Relaxed structures from a DFT study of Si on As's site next to interstitial H in BAs (F-43m)

They can include metastable forms, forms that only their symmetry keeps from distorting, and reference structures, such as a clean host or a free molecule. Many lattices were held, and may come from another functional. Learned potentials proposed many of the starting structures, and made any amorphous part.

A supercell with the defect (31 As, 32 B, 1 H and 1 Si atoms), relaxed in r2SCAN:
65
Lattice="0 9.569 0 -9.569 0 0 0 0 9.569" pbc="T T T"
B -7.172 2.392 -0.001
B -9.565 4.78 0.001
B -4.773 4.788 0
B -2.391 7.183 -0.001
As -8.382 1.193 1.191
As -3.591 1.157 1.157
As -5.988 3.599 1.192
As -1.197 3.589 1.198
As -8.372 5.976 1.198
As -3.581 5.984 1.198
As -5.986 8.36 1.187
As -1.197 8.376 1.199
B -4.91 2.242 2.276
B -2.394 0.006 2.396
B 0 2.395 2.388
B -7.172 4.789 2.403
B -2.384 4.792 2.382
B -4.783 7.177 2.387
B 0 7.175 2.389
B -7.215 9.531 2.377
H -4.216 2.589 3.212
As -6.048 1.13 3.576
As -1.202 1.214 3.593
As -8.374 3.589 3.589
As -5.972 5.983 3.595
As -1.187 5.988 3.591
As -8.391 8.358 3.59
As -3.59 8.373 3.587
Si -3.383 3.807 3.775
B -4.785 0.003 4.775
B -0.004 0.006 4.777
B -7.176 2.391 4.775
B -2.359 2.431 4.805
B -9.558 4.791 4.79
B -4.768 4.806 4.79
B -7.174 7.181 4.781
B -2.387 7.185 4.786
As -8.374 1.196 5.98
As -3.583 1.215 5.966
As -5.967 3.589 5.967
As -1.165 3.594 6.012
As -8.365 5.983 5.984
As -3.585 5.997 5.997
As -5.979 8.374 5.981
As -1.195 8.38 5.98
B -7.176 0.002 7.172
B -2.398 0.007 7.165
B -9.55 2.393 7.192
B -4.781 2.396 7.169
B -7.168 4.777 7.17
B -2.381 4.794 7.186
B -9.566 7.18 7.175
B -4.781 7.182 7.181
As -5.979 1.196 8.365
As -1.199 1.196 8.369
As -8.363 3.588 8.379
As -3.587 3.59 8.371
As -5.978 5.974 8.371
As -1.19 5.985 8.382
As -8.373 8.372 8.372
As -3.586 8.368 8.363
B -4.788 9.548 9.542
B -0.004 0.001 9.563
B -2.393 2.396 9.565
B -7.178 7.169 9.562

A supercell with the defect (31 As, 32 B, 1 H and 1 Si atoms), relaxed in HSE06:
65
Lattice="0 9.569 0 -9.569 0 0 0 0 9.569" pbc="T T T"
B -7.172 2.392 -0.001
B -9.564 4.781 0
B -4.773 4.788 0
As -8.382 1.193 1.191
As -3.591 1.157 1.158
As -5.988 3.6 1.192
As -1.197 3.589 1.198
As -8.373 5.976 1.198
As -3.582 5.985 1.197
As -5.986 8.36 1.187
As -1.197 8.375 1.199
B -4.906 2.247 2.279
B -2.393 0.006 2.395
B 0.001 2.395 2.388
B -7.172 4.789 2.402
B -2.382 4.795 2.378
B -4.783 7.178 2.387
B 0 7.176 2.388
B -7.215 9.531 2.376
H -4.218 2.579 3.224
As -6.048 1.13 3.575
As -1.202 1.214 3.593
As -8.374 3.588 3.589
As -5.973 5.984 3.595
As -1.187 5.988 3.59
As -8.391 8.358 3.59
As -3.59 8.373 3.587
Si -3.383 3.809 3.775
B -4.785 0.004 4.774
B -0.003 0.006 4.777
B -7.176 2.391 4.774
B -2.358 2.429 4.806
B -9.559 4.791 4.789
B -4.771 4.808 4.792
B -7.174 7.182 4.78
B -2.388 7.185 4.785
As -8.374 1.196 5.98
As -3.584 1.215 5.967
As -5.968 3.589 5.968
As -1.165 3.593 6.012
As -8.365 5.983 5.983
As -3.585 5.997 5.997
As -5.979 8.374 5.981
As -1.196 8.379 5.98
B -7.176 0.003 7.172
B -2.398 0.007 7.165
B -9.549 2.393 7.192
B -4.78 2.396 7.169
B -7.169 4.778 7.17
B -2.381 4.794 7.185
B -9.566 7.181 7.174
B -4.782 7.183 7.181
As -5.979 1.196 8.366
As -1.199 1.196 8.369
As -8.363 3.587 8.379
As -3.587 3.589 8.371
As -5.978 5.974 8.371
As -1.191 5.985 8.381
As -8.373 8.372 8.372
As -3.586 8.368 8.363
B -4.788 9.549 9.543
B -0.004 0.001 9.562
B -2.393 2.395 9.565
B -7.178 7.169 9.561
B -2.391 7.184 9.567

A supercell with the defect (31 As, 32 B, 1 H and 1 Si atoms), relaxed in PBEsol:
65
Lattice="0 9.569 0 -9.569 0 0 0 0 9.569" pbc="T T T"
B -7.163 2.396 0.008
As -8.382 1.195 1.19
As -3.59 1.16 1.156
As -5.977 3.607 1.205
As -1.197 3.589 1.194
As -8.374 5.977 1.197
As -3.581 5.989 1.193
As -5.986 8.362 1.185
As -1.197 8.378 1.199
B -4.883 2.26 2.301
B -2.394 0.008 2.394
B 0 2.396 2.387
B -7.174 4.794 2.404
B -2.386 4.792 2.37
B -4.784 7.179 2.385
B -0.003 7.175 2.388
B -7.218 9.531 2.373
H -4.166 2.47 3.282
As -6.052 1.13 3.575
As -1.204 1.217 3.593
As -8.376 3.59 3.588
As -5.977 5.989 3.595
As -1.193 5.986 3.588
As -8.395 8.36 3.59
As -3.592 8.374 3.585
Si -3.399 3.803 3.757
B -4.787 0.005 4.773
B -0.006 0.008 4.776
B -7.178 2.392 4.774
B -2.36 2.435 4.804
B -9.561 4.792 4.788
B -4.778 4.805 4.785
B -7.176 7.186 4.782
B -2.391 7.185 4.783
As -8.375 1.196 5.979
As -3.584 1.217 5.964
As -5.97 3.589 5.967
As -1.165 3.596 6.012
As -8.367 5.984 5.982
As -3.588 5.995 5.991
As -5.979 8.377 5.983
As -1.198 8.379 5.977
B -7.176 0.006 7.173
B -2.399 0.008 7.162
B -9.547 2.395 7.194
B -4.781 2.398 7.168
B -7.17 4.778 7.168
B -2.383 4.796 7.183
B -9.567 7.182 7.173
B -4.782 7.182 7.179
As -5.978 1.2 8.367
As -1.201 1.197 8.366
As -8.358 3.589 8.383
As -3.587 3.592 8.37
As -5.98 5.975 8.369
As -1.191 5.987 8.38
As -8.374 8.374 8.37
As -3.586 8.369 8.361
B -4.788 9.551 9.541
B -0.005 0.003 9.56
B -2.392 2.397 9.562
B -9.565 4.782 9.568
B -4.773 4.791 9.568
B -7.179 7.17 9.56
B -2.39 7.187 9.566

A supercell with the defect (31 As, 32 B, 1 H and 1 Si atoms), relaxed in RPBE:
65
Lattice="0 9.569 0 -9.569 0 0 0 0 9.569" pbc="T T T"
B -7.166 2.394 0.005
B -9.564 4.781 0
B -4.773 4.789 -0.001
As -8.382 1.194 1.189
As -3.589 1.161 1.159
As -5.981 3.605 1.2
As -1.197 3.589 1.196
As -8.373 5.977 1.198
As -3.582 5.987 1.195
As -5.986 8.361 1.185
As -1.197 8.377 1.199
B -4.893 2.255 2.294
B -2.393 0.007 2.395
B 0.001 2.395 2.387
B -7.172 4.792 2.404
B -2.388 4.789 2.375
B -4.783 7.178 2.386
B -0.003 7.174 2.388
B -7.218 9.529 2.373
H -4.205 2.531 3.263
As -6.052 1.128 3.575
As -1.203 1.216 3.593
As -8.375 3.589 3.588
As -5.973 5.986 3.595
As -1.191 5.985 3.589
As -8.394 8.358 3.591
As -3.59 8.374 3.586
Si -3.388 3.807 3.766
B -4.787 0.004 4.774
B -0.005 0.007 4.777
B -7.177 2.391 4.774
B -2.361 2.435 4.801
B -9.56 4.791 4.788
B -4.771 4.804 4.785
B -7.174 7.183 4.781
B -2.389 7.185 4.784
As -8.374 1.196 5.98
As -3.584 1.217 5.963
As -5.967 3.589 5.965
As -1.165 3.595 6.011
As -8.366 5.983 5.982
As -3.586 5.995 5.994
As -5.979 8.375 5.982
As -1.196 8.379 5.978
B -7.176 0.004 7.173
B -2.399 0.008 7.162
B -9.548 2.393 7.193
B -4.78 2.397 7.169
B -7.169 4.777 7.168
B -2.382 4.794 7.184
B -9.566 7.181 7.173
B -4.782 7.182 7.18
As -5.978 1.199 8.366
As -1.2 1.197 8.367
As -8.36 3.589 8.381
As -3.587 3.591 8.37
As -5.979 5.974 8.369
As -1.19 5.986 8.38
As -8.374 8.373 8.371
As -3.586 8.37 8.362
B -4.788 9.551 9.543
B -0.005 0.002 9.561
B -2.392 2.396 9.563
B -7.178 7.169 9.56
B -2.391 7.185 9.567
